## hcp Rh (space group P63/mmc), at 12 GPa
GGA-PBEsol results
intrinsic resistivity at 300 K: 7 μΩ·cm
lab value: Rh (Fm-3m) at ambient pressure: resistivity = 4.35 μΩ cm (conductivity, rounded to integer)

## BaNiCu (space group P$\bar{6}$m2)
GGA-PBEsol results
intrinsic resistivity at 300 K: 14 μΩ·cm

## α′-Ag3In (space group Pm-3m)
r²SCAN results
intrinsic resistivity at 300 K: 6 μΩ·cm

## VMoN (space group Imma), on the lattice of TiMoN
GGA-PBEsol results
intrinsic resistivity at 300 K: 47 μΩ·cm

## MgSc2Cd (space group P4/mmm)
r²SCAN results
intrinsic resistivity at 300 K: 33 μΩ·cm

## SrCoRuGe2 (space group I-4m2)
r²SCAN results
intrinsic resistivity at 300 K: 29 μΩ·cm

## Zr$_4$TiZn (space group P4/mmm)
r²SCAN results
remark: doubtful
intrinsic resistivity at 300 K: 98 μΩ·cm

## LaAu2Zn3 (space group P6/mmm), on the lattice of LaRh2Zn3
r²SCAN results
intrinsic resistivity at 300 K: 26 μΩ·cm

## Ag$_5$Cu$_3$ (space group P4/mmm)
GGA-PBEsol results
intrinsic resistivity at 300 K: 3 μΩ·cm

## Sc$_2$MoB$_6$ (space group P6/mmm)
GGA-PBEsol results
intrinsic resistivity at 300 K: 12 μΩ·cm

## Mo$_4$CuGa (space group I422)
r²SCAN results
intrinsic resistivity at 300 K: 80 μΩ·cm

## Ag$_6$InSn (space group Fm$\bar{3}$m)
r²SCAN results
intrinsic resistivity at 300 K: 8 μΩ·cm

## Mg3Y4Al (space group P4/mmm)
r²SCAN results
intrinsic resistivity at 300 K: 64 μΩ·cm

## Y3HfAl8 (space group P3m1)
r²SCAN results
intrinsic resistivity at 300 K: 28 μΩ·cm

## Zr$_2$Ru (space group I4/mmm)
r²SCAN results
intrinsic resistivity at 300 K: 26 μΩ·cm

## Zr2Mo2C3 (space group R-3m)
GGA-PBEsol results
intrinsic resistivity at 300 K: 44 μΩ·cm

## Ti$_3$Mo$_2$Pd (space group P4/mmm)
r²SCAN results
intrinsic resistivity at 300 K: 40 μΩ·cm

## Hf$_3$ZrIn$_2$C$_2$ (space group P3m1)
GGA-PBEsol results
intrinsic resistivity at 300 K: 13 μΩ·cm

## Mg$_3$Y$_2$Hf (space group P4/mmm)
r²SCAN results
intrinsic resistivity at 300 K: 78 μΩ·cm

## SrRuZn (space group P-6m2)
GGA-PBEsol results
intrinsic resistivity at 300 K: 23 μΩ·cm

## CuAl$_7$ (space group Cmmm)
GGA-PBEsol results
intrinsic resistivity at 300 K: 6 μΩ·cm

## V3C2Si (space group P63/mmc)
GGA-PBEsol results
intrinsic resistivity at 300 K: 38 μΩ·cm

## Hf3NbC2Si2 (space group P3m1)
GGA-PBEsol results
intrinsic resistivity at 300 K: 35 μΩ·cm

## Ti$_3$CuAl$_2$ (space group Pm)
GGA-PBEsol results
intrinsic resistivity at 300 K: 72 μΩ·cm